formula  symmetry  system  theory  result  measured
AsGa5P4  R3m, #160  -  SevenNet-l3i5 (machine-learned potential)  lowest optical phonon frequency at Γ (imaginary shown as negative) 48.45 cm-1  -
NbO2  -  two-dimensional crystal  PET-OMAD-S (machine-learned potential)  lowest optical phonon frequency at Γ (imaginary shown as negative) 274.8 cm-1  -
As2GaIn  P3m1, #156  -3% biaxial strain in the (10-10) plane, other dimensions held  PBE  lowest optical phonon frequency at Γ (imaginary shown as negative) 35.92 cm-1  -
Y2O3  P6/mmm  -  PBEsol  lowest optical phonon frequency at Γ (imaginary shown as negative) 134.7 cm-1; orientationally averaged electronic relative permittivity ε_r,∞ 3.533; zero-frequency electronic refractive index (directional average) 1.879; refractive index difference n_e − n_o 0.271  Y2O3 (Ia-3): electronic permittivity 3.64; Y2O3 (bixbyite, Ia-3): refractive index 1.91 (at 589 nm)